1. tetragonal BaIrIn6 [P4/mmm], (101) face: DFT (r2SCAN) work function 3.05 eV
2. 9R lithium, (10-11) face: r2SCAN+rVV10 surface energy 0.57 J/m2
3. orthorhombic calcium zirconate: Boltzmann equation in the hybrid HSE06 relative coherence contribution to the lattice thermal conductivity at 300 K (BTE, HSE06) 15.42 %, anisotropy factor κ_lat(max)/κ_lat(min) at T = 300 K from the BTE with the HSE06 hybrid functional 1.17, lattice contribution to the thermal conductivity at 300 K, minimized over direction (Boltzmann equation, HSE06 hybrid functional) 3.98 W m-1 K-1, mode-averaged phonon linewidth normalized by frequency at 300 K with the HSE06 hybrid functional 2.8 %, HSE06 lattice thermal conductivity κ_lat at 300 K, averaged over x, y and z 4.38 W m-1 K-1 [experiment: thermal conductivity = 4.6 W/(m K) (commercial dielectric ceramic grade)]
4. orthorhombic Cu5Si2 [Cmcm]: DFT (r2SCAN) hyperbolic window width ΔE 0.00 eV, C*_ab 21, CIE 1976 lightness (L*) 85.9, CIELAB red–green component 9, CIE 1976 colour parameter b* 19, minimum plasma frequency over polarization directions 5.79 eV